Calculated properties

Task: estimate the r2SCAN result for potassium bismuth double tungstate (#5).
Answer: magnetic moment per atom 0.00 Bohr magnetons per atom

Q: What does r2SCAN give for Mg6SbAsN2 (#225)?
A: The magnetic moment per atom is 0.00 Bohr magnetons per atom.

Task: estimate the r2SCAN result for Cu4PS (#166).
Answer: magnetic moment per atom 0.00 Bohr magnetons per atom

Task: estimate the PBEsol result for ScRu2Si2 (#57).
Answer: magnetic moment per atom 0.00 Bohr magnetons per atom

Task: estimate the r2SCAN result for IrGaGe (#216).
Answer: magnetic moment per atom 0.00 Bohr magnetons per atom

Q: What does r²SCAN+rVV10 give for Li5TiP3 (#12)?
A: The magnetic moment per atom is 0.00 Bohr magnetons per atom.

Q: What does r2SCAN give for Li2CuAlAs2 (#115)?
A: The magnetic moment per atom is 0.00 Bohr magnetons per atom.

Task: estimate the r2SCAN result for BaZnSn (#194).
Answer: magnetic moment per atom 0.00 Bohr magnetons per atom

Q: What does r2SCAN give for Li3NiNCl (#25)?
A: The magnetic moment per atom is 0.00 Bohr magnetons per atom.

Task: estimate the r²SCAN+rVV10 result for NaZnScSe3 (#62).
Answer: magnetic moment per atom 0.00 Bohr magnetons per atom

Q: What does HSE06 give for strontium tellurite (#160)?
A: The magnetic moment per atom is 0.00 Bohr magnetons per atom.

Q: What does r²SCAN+rVV10 give for Cs2K8U5O20 (#87)?
A: The magnetic moment per atom is 0.00 Bohr magnetons per atom.

Task: estimate the r2SCAN result for scandium dodecaboride (#225).
Answer: magnetic moment per atom 0.00 Bohr magnetons per atom

Task: estimate the r²SCAN+rVV10 result for AuBSe2 (#72).
Answer: magnetic moment per atom 0.00 Bohr magnetons per atom

Q: What does PBEsol give for PaRuPd2 (#123)?
A: The magnetic moment per atom is 0.00 Bohr magnetons per atom.

Q: What does r²SCAN+rVV10 give for LiCaSi2 (#62)?
A: The magnetic moment per atom is 0.00 Bohr magnetons per atom.